hexagonal close-packed Y | PBEsol | density of electronic states g(E) within roughly 0.2 eV on either side of the Fermi level: 1.875 states/eV per atom | ⟨vF⟩: 3.007 10⁵ m/s
FeRuV2 [P4/mmm] | LAK (remark: doubtful) | density of electronic states g(E) within roughly 0.2 eV on either side of the Fermi level: 0.935 states/eV per atom | spin polarization P close to the Fermi level: 7.62 % | largest single-site spin moment (m_max): 2.313 μ_B
Au4PbGeP4 [Amm2], +1.5% biaxial strain in the (010) plane | PBE | density of electronic states g(E) within roughly 0.2 eV on either side of the Fermi level: 0.353 states/eV per atom | strain-induced change in total energy: 6.597 meV atom⁻¹ | mean in-plane stress σ∥ (positive = tensile): 3.260 GPa
GaAuTe2 [P-3m1] | LDA (VWN) | density of electronic states g(E) within roughly 0.2 eV on either side of the Fermi level: 0.456 states/eV per atom | ⟨vF⟩: 7.182 10⁵ m/s
body-centered cubic Ni | PBEsol | density of electronic states g(E) within roughly 0.2 eV on either side of the Fermi level: 1.790 states/eV per atom | ⟨vF⟩: 2.481 10⁵ m/s | spin polarization P close to the Fermi level: -69.19 % | largest single-site spin moment (m_max): 0.595 μ_B; vs lab value: Ni (fcc, Fm-3m): ordered moment = 0.6 μB (for Ni, 0 K, neutron diffraction)
ZnAuSc [P63/mmc] | PBE | density of electronic states g(E) within roughly 0.2 eV on either side of the Fermi level: 0.547 states/eV per atom
Ir3NiGe2Si2 [Pm] | r2SCAN | density of electronic states g(E) within roughly 0.2 eV on either side of the Fermi level: 0.250 states/eV per atom
Cd3Pd [Pm-3m], ε_[001] = +3%, uniaxial | vdW-DF2 | density of electronic states g(E) within roughly 0.2 eV on either side of the Fermi level: 0.333 states/eV per atom | ⟨vF⟩: 11.20 10⁵ m/s | strain-induced change in total energy: 1.515 meV atom⁻¹ | σ_uniaxial (tensile > 0): 0.760 GPa
AlBe [P-6m2], at 8 gigapascals | r2SCAN | density of electronic states g(E) within roughly 0.2 eV on either side of the Fermi level: 0.362 states/eV per atom | ⟨vF⟩: 12.35 10⁵ m/s
Al2IrCo [P4/mmm] | r2SCAN | density of electronic states g(E) within roughly 0.2 eV on either side of the Fermi level: 0.227 states/eV per atom | ⟨vF⟩: 6.143 10⁵ m/s | spin polarization P close to the Fermi level: 39.95 % | largest single-site spin moment (m_max): 0.680 μ_B
Hf2SiGe [C2/m], on the lattice of Ti2SiGe | r2SCAN | density of electronic states g(E) within roughly 0.2 eV on either side of the Fermi level: 0.280 states/eV per atom | ⟨vF⟩: 6.297 10⁵ m/s
CsCl-type MnPd | PBEsol (remark: not the ground state) | density of electronic states g(E) within roughly 0.2 eV on either side of the Fermi level: 0.567 states/eV per atom | ⟨vF⟩: 5.859 10⁵ m/s | spin polarization P close to the Fermi level: -42.53 % | largest single-site spin moment (m_max): 3.904 μ_B | intraband plasma frequency ωp (isotropic average): 6.638 eV | (ρλ)_avg over directions: 8.022 10⁻¹⁶ Ω m²; vs lab value: MnPd (P4/mmm): ordered moment = 4.4 μB (for Mn, neutron diffraction)